## (100) D023 Al3Zr surface, d_slab = 10.0 Å
PET-OMAD-S (machine-learned potential) results
surface energy: 1.72 J/m2

## Ga5BAs6 (space group Pmm2, no. 25), neutral boron-on-arsenic antisite defect (site 1 of 4), 24-atom supercell
PBEsol results
largest shift of a host atom: 0.372 Å